Simulation summary

compound, symmetry, case, functional, remark, surface energy per unit area [J/m2]
tetragonal CrGeSbO6, P4_2nm, (110) slab, r²SCAN+U, -, 1.37
hexagonal titanium rhenium silicide (TiReSi), P-62m, (11-21) slab, DFT (r2SCAN), -, 2.69
monoclinic iron germanide (Fe5Ge2), C2/m, (111) slab, r²SCAN+rVV10, -, 1.80
monoclinic Be2Ge2As3P, C2, (111) slab, DFT (r2SCAN), may be polar, 1.12